Calculations on thermal Mo ALD on Mo(110) with [MoO₂(acac)2] as precursor and HCHO as co-reactant (doses: 10 Pa for 2 s then 100 Pa for 10 s, with 5 s purges, acac: acetylacetonate) with a mean-field microkinetic model on r2SCAN+rVV10//rev-vdW-DF2 (worse than guessing on published processes) (remark: this model missed its lab check; the model has no sink for the precursor's carbon, so any that stays limits growth; saturation is unsure, as dense layers rebuild the surface; no growth of Mo, with solid C favoured; that may be false, as this functional puts deposition too far uphill) yield a net Mo growth per cycle at 200 °C of 0.00 atoms/nm².